{"compound": "Pt10Sc2SbAs", "space_group": "I4/mmm, no. 139", "method": "HSE06 hybrid DFT", "remark": "doubtful: it includes the strain energy of another functional's geometry", "mixing energy relative to ScPt5Sb and ScPt5As in the P4/mmm structure [meV/atom]": 13.72}